crystal & space group & functional & result \\
\hline
O$_6$PoPtRa & P312 & r2SCAN & magnitude of the O quadrupole coupling constant 8.21 MHz; O NQR frequency ν$_{NQR}$ (highest line) 2.32 MHz \\
Cd$_2$P$_3$SbSn$_2$ & C2 & r²SCAN+rVV10 & mean Bader charge on cadmium atoms 0.57 e; mean Bader charge on tin atoms 0.88 e; mean Bader charge on antimony atoms -0.38 e; mean Bader charge on phosphorus atoms -0.84 e \\
Ba2BiMgS5 & Cmc21 & r²SCAN+rVV10 & calculated band-gap energy 0.00 eV \\
NiPd6Pt2 & C2/m & r2SCAN & ħω_p 4.80 eV; root-mean-square Fermi velocity 3.43 ×10⁵ m/s; product of electrical resistivity ρ and carrier mean free path λ 9.27 ×10⁻¹⁶ Ω m²; minimum unscreened plasma frequency 4.39 eV; ω$_p$,max 5.08 eV; resistivity × MFP along the best axis 8.53 ×10⁻¹⁶ Ω m² \\
C$_{27}$H$_{27}$NO$_4$ & P1 & r²SCAN+rVV10 & VB1–VB2 splitting 0.08 eV \\
BeF$_3$Li & C2/c & r2SCAN & per-atom electron population of the occupied F(2p) states 5.7; mean energy of the filled fluorine 2p states measured from the valence band edge -1.79 eV \\
Al7S10 & R32 & r2SCAN & slope of E$_g$ versus pressure 77.8 meV/GPa; calculated band gap volume deformation potential -1.96 eV; calculated direct band gap deformation potential ∂E$_g$,dir/∂ln V -1.90 eV; bulk modulus under hydrostatic loading 25.2 GPa \\
Br$_5$Cs$_2$LiSn & Cmc2$_1$ & r²SCAN+rVV10 & mean atomic volume 36.1 Å^3/atom \\
C$_{18}$H$_{13}$FO$_2$ & P2$_1$ & r²SCAN+rVV10 & F-site V$_{zz}$ 27.3 ×10²¹ V/m²; asymmetry parameter η of the F EFG tensor 0.16 \\
Ti4Ni2O & Fd-3m & r2SCAN & reflectance dip wavelength 580 nm; reflectance at the dip 48 % \\
Al$_2$CaPd$_4$Zn & R$\bar{3}$m & r2SCAN & hyperbolic bandwidth 0.00 eV; average interband contribution to Im(ε) in the 800–2500 nm range 29 \\
Rb4NaI5 & R-3m & HSE06 & calculated E$_g$ (direct) 4.77 eV; calculated band gap with SOC 4.44 eV; calculated min. direct gap (incl. SOC) 4.44 eV \\